First-principles data

formula; system; theory; remark; result
single gas-phase pair of neutral Ca and Pt atoms; lowest state found, V(r)/(Z_1Z_2e²/4πε_0r); scalar-relativistic r²SCAN; not checked against measurements; "φ(r = 0.7 Å) 0.0210; φ(r = 0.8 Å) 0.0140; φ(r = 0.9 Å) 0.00941"
gas-phase reaction In(OMe) → In + OMe; -; a collision-limit estimate on CCSD(T)//PBE0-D3(BJ); "not checked against measurements; spin-orbit coupling is treated only roughly"; "common logarithm of an upper bound on the high-pressure-limit rate constant in s⁻¹ at 200 °C -21.5; common logarithm of an upper bound on the high-pressure-limit rate constant in s⁻¹ at 300 °C -15.0; common logarithm of an upper bound on the high-pressure-limit rate constant in s⁻¹ at 400 °C -10.4"